Calculated properties

Calculations on an ultrathin sheet of Al5In3Ga4Te2Se10 with HSE06 hybrid DFT yield a calculated bandgap of 2.52 eV.

Calculations on the (11-20) surface of KCaCO3F (P-6m2) (10.3 Å film) with HSE06 hybrid DFT yield a calculated direct gap E_g,dir of 5.537 eV.

Calculations on cubic ordered Zn0.75Cd0.25O (P-43m, cubic) with PBEsol+D3(BJ) (remark: doubtful: it includes the strain energy of another functional's geometry) yield a ZnO–CdO mixing energy (F-43m endmembers as reference) of 18.91 meV atom⁻¹.

With DFT (PBE), we obtain for the (100) facet of monoclinic ordered W0.5Mo0.5Si2 (C2/m, monoclinic) (11.7 Å thick film) an average DOS within approximately ±0.2 eV of the Fermi level of 0.357 states/eV per atom.